Computed values

With B3LYP, we obtain for MgCd2Hg2Te5 [R3m] (+2% biaxial strain in the (0001) plane) (remark: doubtful: the k-mesh, or the interpolation on it, may be too coarse) a calculated bandgap of 0.81 eV.